First-principles data

LDA gives a Sb dopant on a Te site (Sb$_{Te}$) (site 4 of 5) in ordered Cd$_{0.2}$Hg$_{0.8}$Te [Cm, no. 8] (1 in every 15 substituted) (remark: doubtful: it includes the strain energy of another functional's geometry) a substitution energy of 0.74 eV. SevenNet-0 (machine-learned potential) gives the NbVO$_{4}$(010) surface [P2$_{1}$/c, no. 14] (film thickness 4.7 Å) a surface energy of 0.76 J/m². r2SCAN predicts that Pb2Cd2SSe3 [Pm] has a calculated widest gap near the Fermi level of 0.842 eV and a calculated gap between filled and empty levels of 0.842 eV. PET-OMat-S (machine-learned potential) predicts that Al4PAs2Sb [P-42m] has a bulk modulus of 64 GPa. PBE+D3(BJ) gives a neutral In antisite on the Te site (In$_{Te}$) (next to 3 Ga) in ordered In$_{0.5}$Ga$_{0.5}$Te [P$\bar{6}$m2, no. 187] (32-atom simulation cell) (remark: doubtful: the moment doesn't fit the electron count, so bands are partly filled on this k-mesh) a net spin moment of the cell of 0.556 μB and a largest spin moment on one atom of 0.049 μB. PBEsol predicts that the (110) surface of GaAlN2 [P4/mmm] (14.5 Å film) has a surface energy of 1.22 J/m². r²SCAN+D3(BJ) gives Mo4Se5S3 [Cm] (remark: doubtful) a mean electron effective mass of 0.66 electron masses. PBE predicts that a film with its surfaces parallel to the (010) planes of Al$_{2}$Ti (roughly 12 Å in thickness, outermost Al sites occupied by Si) has a work function of 3.91 eV. rVV10 predicts that a neutral S antisite on the Se site (S$_{Se}$) (next to 3 Ti) in MoTiS$_{2}$Se$_{2}$ [P3m1, no. 156] (24-atom simulation cell) (remark: doubtful) has a density of states within about 0.4 eV of the Fermi level of 0.285 states/eV per atom. PBEsol gives AgCs$_{2}$SbCl$_{6}$ double perovskite [Fm$\bar{3}$m, no. 225] a static dielectric constant of 12.7. LDA gives the trirutile TiLi$_{2}$F$_{6}$(001) surface (film thickness 17.8 Å) (remark: doubtful: it includes the strain energy of another functional's geometry) a surface energy of 0.35 J/m². r2SCAN gives the Nb$_{2}$CrCN$_{2}$(010) surface [Imm2, no. 44] (film thickness 8.6 Å) a net magnetic moment of 0.51 μB per atom.